First-principles data

formula & space group & functional & volume [Å³/atom] \\
\hline
NaLiNb₂O₆ & R3, No. 146 & SevenNet-0 (machine-learned potential) & 12.0 \\
GeBi₄Te₇ & P-3m1, No. 164 & rev-vdW-DF2 & 33.3 \\